formula	space group	case	experimental value	theory	work function [eV]
SbSe₃(100) surface	P4/mmm	8.7-Å-thick slab	-	r²SCAN	4.61
TiSi₂	-	(010)-oriented slab, with a thickness of about 10 Å	-	PBEsol	4.67
CuC₂N₂S₂	-	Li substitutional on Cu in a sheet, site fraction 1/5	-	r²SCAN	6.06
Hf2ZrC3	Immm	(001) surface, 19.6 Å film	-	PBEsol	3.63
TiN(112̄0) surface	P6̄m2	5.7-Å-thick slab	TiN (Fm-3m): work function 3.74 eV (approximate value)	PBEsol	3.96
Cu2PdSn	P21/m	(010) surface, 8.8 Å film	-	r²SCAN	4.66
W₄BO(100) surface	I4̄m2	8.7-Å-thick slab	-	RPBE	4.18
HfTiN₂(100) surface	P4/nmm	4.7-Å-thick slab	-	PBEsol	3.15